First-principles data

[DFT (PBEsol)] YGaAl2N4 in P-42m: mean electron effective mass = 0.23 electron masses
[MS2] half-Heusler SnAlLi (remark: doubtful: the gap is so narrow that the bands may be inverted): mean electron effective mass = 0.28 electron masses
[r2SCAN+D3(BJ)] SnCdBeSiP4 in I-4, #82: mean electron effective mass = 0.30 electron masses
[HSEsol] Sn2Zn2Se3Te in Cm (remark: doubtful): mean electron effective mass = 0.23 electron masses
[DFT (PBEsol)] CuGeF6 in P-1, #2 (remark: doubtful): mean electron effective mass = 5.44 electron masses
[r2SCAN meta-GGA] ordered Ti2Ni2InSb0.5P0.5 in I-4, #82: mean electron effective mass = 0.59 electron masses
[r2SCAN meta-GGA] IrSnNaH6 in P3m1, #156: mean electron effective mass = 0.67 electron masses
[r2SCAN meta-GGA] Mg5S2Se2Te in R3m: mean electron effective mass = 0.25 electron masses
[DFT (PBEsol)] ordered In0.6Al0.4P0.4As0.6 in R3m, #160: mean electron effective mass = 0.05 electron masses
[r2SCAN meta-GGA] Mg2CaN2O8 in P-3, #147: mean electron effective mass = 0.57 electron masses
[rVV10] Bi3SbS4Te2 in Pm, #6 (remark: doubtful): mean electron effective mass = 0.17 electron masses
[r2SCAN meta-GGA] Ir2Bi2SeS in P21: mean electron effective mass = 0.36 electron masses
[r2SCAN+D3(BJ)] GeBiSe3 in P-31m: mean electron effective mass = 0.15 electron masses
[TASK] Sc2H2IBr3 in P3m1, #156 (remark: doubtful): mean electron effective mass = 5.30 electron masses
[r2SCAN meta-GGA] Sc2CdO4 in R3m: mean electron effective mass = 0.49 electron masses
[r2SCAN meta-GGA] RhTiAs in F-43m, #216: mean electron effective mass = 0.62 electron masses
[DFT (PBEsol)] Sc2Ga2BN5 in Imm2, #44: mean electron effective mass = 0.30 electron masses
[DFT (PBEsol)] SnHfO3 in R-3c: mean electron effective mass = 0.39 electron masses
[DFT-LDA] Al2InP2As in Cm, #8 (remark: doubtful): mean electron effective mass = 0.33 electron masses
[WC] Bi2GaScS6 in Pm, #6: mean electron effective mass = 0.44 electron masses
[DFT (PBEsol)] MgHgBeSe3 in Imm2, #44: mean electron effective mass = 0.12 electron masses
[r2SCAN meta-GGA] SrBa5S2Se4 in C2/m, #12 (remark: doubtful): mean electron effective mass = 0.43 electron masses
[HSE06 hybrid DFT] SnCdCu2S2Se2 in C2, #5: mean electron effective mass = 0.12 electron masses
[DFT (PBEsol)] ordered CsKCdTe1.5Se0.5 in C2, #5: mean electron effective mass = 0.15 electron masses
[TM] Ca2AlNbO6 in Fm-3m: mean electron effective mass = 0.84 electron masses
[DFT-LDA] InSeS in P21/c: mean electron effective mass = 0.40 electron masses
[DFT-LDA] GaAl2SbAs2 in P1, #1: mean electron effective mass = 0.09 electron masses
[MS2] SnPtYLi in F-43m, #216 (remark: doubtful): mean electron effective mass = 1.07 electron masses
[r2SCAN meta-GGA] Cd2Hg2ZnS5 in R3m: mean electron effective mass = 0.09 electron masses
[MN15-L] RbKS in P4_2/mmc, #131: mean electron effective mass = 0.40 electron masses
[DFT (PBEsol)] ordered K2NaAs0.5Sb0.5 in P-6m2, #187 (remark: doubtful: the gap is so narrow that the bands may be inverted): mean electron effective mass = 0.10 electron masses
[r2SCAN meta-GGA] BaHBr2 in P2/m, #10 (remark: doubtful): mean electron effective mass = 0.54 electron masses